Formula	Symmetry	Method	Energy of formation [eV/atom]	experiment
MnAl3	P42/mnm	DFT (r2SCAN)	-0.13	MnAl3 (phase not stated): formation enthalpy -15.3 kcal/mol (298 K)
Cr4WO12	C2/c	r2SCAN+U	-1.97	-
Fe3Pt2	P4/mmm	DFT (r2SCAN)	-0.27	-
CoZnPF	I4/mmm	r2SCAN+rVV10	-0.91	-
Er2Mn3Si	R-3m	DFT (r2SCAN)	-0.33	-
Sr2TeO5	P212121	DFT (r2SCAN)	-2.33	-
MnSnO4	P2/c	r2SCAN+U+rVV10	-1.88	-
Na3HfWO5	C2/m	r2SCAN+U	-2.43	-
Cd2TeSe	I-42d	r2SCAN+rVV10	-0.61	-
Sr3ScInSb4	Pmn21	DFT (r2SCAN)	-1.04	-
NaBe2BC2	Pnma	DFT (r2SCAN)	-0.07	-
pyrochlore Lu2V2O7	-	r2SCAN+U	-3.18	-